Within rev-vdW-DF2, a neutral Nb vacancy in Nb4Pd5 (I4/mmm) (27-atom cell, Nb-rich) (remark: doubtful: it includes the strain energy of another functional's geometry) is found to have a formation energy of 2.20 eV.
Within rVV10, a sheet of TaMoS2Te2 (Pm) (1 layer) is found to have a formation energy of -0.49 eV per atom.